Within PBE+D3(BJ), BiSb3Se2Te4 (Cm) is found to have a unit-cell parameter a of 19.91 angstrom, a b of 4.224 angstrom, a c-axis lattice parameter of 7.290 angstrom, a ρ<sub>calc</sub> of 6.798 g/cm^3, a mean nearest-neighbour (NN) spacing of 2.902 angstrom and a lattice angle β of the conventional cell of 98.08 °.
Ga4C3 (R-3m) was studied in DFT-PBEsol, where its unit-cell parameter a equals 3.409 angstrom and its c-axis lattice parameter equals 26.35 angstrom.